Calculated properties

cubic barium metastannate, uniaxial [001] strain of -1.5% | PBE+SOC | calculated band gap: 0.41 eV; vs observed: unstrained BaSnO3 (perovskite, Pm-3m): band gap 3.1 eV
2H-aluminum monophosphide, uniaxial [11-20] strain of +3% | hybrid DFT (HSE06) | calculated band gap: 2.24 eV; vs observed: unstrained AlP (zinc blende, F-43m): band gap 2.43 eV (298 K)